We ran r2SCAN+rVV10 on a ferroelectric o-phase (Pca21) Hf₀.₅Zr₀.₅O₂ (001) layer between two grounded V-terminated VN (111) contacts (8 cation planes thick, ordered alloy, rock-salt VN strained to fit the film, abrupt single-domain model, polarization counted from cubic fluorite, polarized from bottom to top, with one O moved from the film's outermost layer into the electrode at the top interface, one per 79 Å², neutral cell) (remark: not checked against measurements; an electrode reconstructed; the vacancy moved or changed its form; the defect may be spread over several sites) and found that its number of electrons that the defect gives the bottom electrode's own atoms (Bader) is 0.02, its number of electrons that the defect gives the top electrode's own atoms (Bader) is 0.15, its Bader charge of the moved O is -1.33 e and its depth of the moved O past the electrode's first metal plane is 1.16 Å.